DFT results

rSCAN predicts that Pd4Au3Ag2Sn3 [P-3m1, No. 164] (ε_biax = +2.4% in the (11-20) plane) has an electronic density of states near the Fermi level (within about 0.4 eV) of 0.381 states/eV per atom.
PBEsol predicts that a two-dimensional structure of ScBiSb2S6 (remark: doubtful) has an electron affinity of 5.22 eV.
PBEsol gives PbSrZr2O6 [P4/mmm, No. 123] a volume of 14.2 Å³/atom.
rev-vdW-DF2 predicts that AlB7N8 [Amm2] has a heat of formation of -1.18 eV atom⁻¹.
PBEsol gives CaCu3Ti4O12 [Im-3] a net spin moment of 0.15 μ_B/atom.
PET-MAD-S 1.6 (machine-learned potential) predicts that InGaAlP3 [P3m1] has a lowest zone-centre optic mode frequency (negative when imaginary) of 40.11 cm⁻¹.
PBE gives InGaAl2O6 [Cm, No. 8] a theoretical bandgap energy of 2.54 eV.
PBE gives Ge2Sb2Se2Te3 [Cm, No. 8] (remark: doubtful: the gap is so narrow that the bands may be inverted) an average electron effective mass of 0.19 m_e.